{"compound": "Mg4SnN4", "space_group": "No. 2", "method": "r2SCAN", "calculated lowest direct bandgap including spin-orbit interaction [eV]": 1.17}